First-principles data

We ran r²SCAN on a zircon-type CrLuO$_4$(110) slab (t$_{film}$ = 4.9 Å) and found that its magnetic moment is 0.2 μ_B/atom.
When a neutral zirconium-on-cobalt antisite (ZrCo) in Cu$_3$CoZr$_4$ [Pmm2] (32 atoms/cell) is calculated with r²SCAN, the average outward displacement of the defect's nearest neighbors is 0.192 Å and the greatest distance moved by any host atom is 0.294 Å.
When a Ti$_2$NAs(11$\bar{2}$0) slab [R3m] (t$_{film}$ = 7.8 Å) is calculated with GGA-PBEsol, the density of states N(E) averaged over approximately E$_F$ ± 0.2 eV is 0.501 states/eV per atom.
We ran PET-OMat-S (machine-learned potential) on V6W [P-1] and found that its cell volume per atom is 14 Å³ per atom.
When GaNiRuMn [F$\bar{4}$3m] is calculated with HSE, the calculated band gap is 0.0 eV.
We ran r²SCAN50 on antimony-site arsenic (AsSb) (site 3 of 7) in Al$_3$Ga$_2$In$_2$Sb$_7$ [P1] (1-in-14 replacement) and found that its calculated maximum gap around the Fermi energy is 3.051 eV and its calculated highest occupied to lowest unoccupied eigenvalue gap is 3.051 eV.
We ran GGA-PBEsol on an ordered MgSn$_{0.5}$Si$_{0.5}$P$_2$(100) slab [I$\bar{4}$] (t$_{film}$ = 11.6 Å) and found that its electron affinity (EA) is 3.9 eV.
When lead-site tin (SnPb) (next to 5 S and 1 Se) in ordered PbS$_{0.75}$Se$_{0.25}$ [Cmmm] (1-in-16 replacement) is calculated with r²SCAN, the energy of substitution is 0.6 eV.
When tin-site gallium (GaSn) (next to 4 Hf, 4 Nb and 1 Zr) in ordered Hf$_{0.5}$Zr$_{0.5}$NbSn [I4mm] (1-in-10 replacement) is calculated with GGA-PBEsol, the energy of substitution is -0.2 eV.
We ran MS1 on ordered Ta$_{0.75}$Nb$_{0.25}$S$_2$ [Immm] (remark: doubtful: it includes the strain energy of another functional's geometry) and found that its formation energy from the elements is -0.8 eV atom⁻¹.
We ran HSE on the (100) surface of TaNbWSi6 [Fmm2] (4.6 Å film) and found that its calculated band gap is 0.0 eV.
We ran HSE on the (10-10) surface of YScIr [P-62m] (6.1 Å film) and found that its density of states N(E) averaged over approximately E$_F$ ± 0.2 eV is 0.911 states/eV per atom.
We ran GGA-PBEsol on ordered Hf$_{0.5}$Zr$_{0.5}$NbSi [I4mm] and found that its second-order elastic constant C$_{33}$ is 342.9 GPa, its second-order elastic constant C$_{44}$ is 86.97 GPa and its Poisson's ratio (Hill) is 0.329.
When Sn$_2$SrTe$_3$ [C2/m] is calculated with HSE, the calculated band gap is 1.0 eV.
When the (101) surface of BeAg2I4 [I-42m] (5.6 Å film) is calculated with HSE06+BSE, the electron–hole binding energy of the lowest direct excitonic state is 1.266 eV and the lowest bright exciton energy is 2.719 eV.
When ordered Ba$_2$Sn$_{0.25}$Ge$_{0.75}$P$_2$ [P1] is calculated with r²SCAN, the cell volume per atom is 30 Å³ per atom.
We ran HSE on americium-site tungsten (WAm) in AmRbCO$_5$ [P6$_3$/mmc] (1-in-6 replacement) (remark: doubtful) and found that its density of states N(E) averaged over approximately E$_F$ ± 0.4 eV is 0.149 states/eV per atom and its spin polarization around the Fermi energy is 99.99 %.
When TaRhNiZn [I-4m2] is calculated with GGA-PBEsol, the lowest zone-center optical phonon frequency (negative if imaginary) is 136.9 cm⁻¹.
We ran r²SCAN+SOC on a ZnMn$_2$Zr$_3$(110) slab [P4/mmm] (t$_{film}$ = 4.5 Å) and found that its vacuum work function is 4.0 eV.
When the (11-20) surface of SrPtSb [P-6m2] (6.8 Å film) is calculated with rev-vdW-DF2, the calculated band gap is 0.0 eV.
We ran HSE on S substituting for Sb (site 1 of 2) in Ga7As5Sb2 [Cm] (1 in 6) and found that its calculated highest occupied to lowest unoccupied eigenvalue gap is 0.000 eV.
We ran r²SCAN+D3(BJ) on Sn$_2$NbS$_6$ [C2/m] and found that its a-axis length is 13.34 Å, its lattice parameter b is 3.555 Å, its unit-cell parameter c is 8.670 Å, its density ρ is 4.335 g/cc, its ⟨d$_{NN}$⟩ is 2.506 Å and its cell angle beta (conventional cell) is 103.2 deg.
We ran GGA-PBEsol on Ga$_5$NiCoLa [Imm2] and found that its density of states N(E) averaged over approximately E$_F$ ± 0.4 eV is 0.424 states/eV per atom, its arithmetic mean of the Voigt and Reuss shear moduli is 52.86 GPa, its Hill-averaged Young's modulus is 135.1 GPa, its highest Γ-point phonon frequency of the simulation cell is 331.5 cm⁻¹, its mixing enthalpy with respect to Immm LaCo$_2$Ga$_5$ and Immm LaNi$_2$Ga$_5$ is -4.245 meV per atom and its Poisson's ratio (Hill) is 0.278.
We ran vdW-DF-cx on AlZrHf$_2$ [P4/mmm] and found that its density of states N(E) averaged over approximately E$_F$ ± 0.4 eV is 0.804 states/eV per atom.
We ran HSE on RhFrF$_6$ [R$\bar{3}$] and found that its cell volume per atom is 20 Å³ per atom.
When LuLaSr$_2$F$_{10}$ [C2] is calculated with AM05 (remark: doubtful: it includes the strain energy of another functional's geometry), the formation energy from the elements is -4.0 eV atom⁻¹.
When a neutral Mn-on-As antisite in CaMn2NAs [Cmcm] (30-atom cell) is calculated with GGA-PBEsol (remark: doubtful: the moment doesn't fit the electron count, so bands are partly filled on this k-mesh), the M$_{tot}$ per cell is 1.673 μ_B and the largest atomic spin magnetic moment is 1.848 μ_B.
When a neutral sulfur monovacancy (VS) in ordered Mg$_{0.5}$Cd$_{0.5}$S$_{0.5}$Te$_{0.5}$ [I2$_1$2$_1$2$_1$] (32-site supercell, all Δμ = 0 relative to the elemental phases) is calculated with SCAN+rVV10 (remark: doubtful: it includes the strain energy of another functional's geometry), the ΔE$_f$ is 3.6 eV.
When sulfur-site arsenic (AsS) (site 1 of 3) in SnHfS$_3$Se [P$\bar{1}$] (1-in-12 replacement) is calculated with BEEF-vdW, the M$_{tot}$ per cell is 0.919 μ_B and the largest atomic spin magnetic moment is 0.220 μ_B.
We ran GGA-PBEsol on the (11-20) surface of Ta6Nb [R-3] (12.3 Å film) and found that its density of states N(E) averaged over approximately E$_F$ ± 0.2 eV is 1.387 states/eV per atom.
When IrLaAs$_2$ [R$\bar{3}$m] is calculated with GAM (remark: doubtful: it includes the strain energy of another functional's geometry), the formation energy from the elements is -0.5 eV atom⁻¹.
We ran r²SCAN+rVV10 on CuCsF$_3$ [P4/mbm] and found that its largest atomic spin magnetic moment is 0.774 μ_B.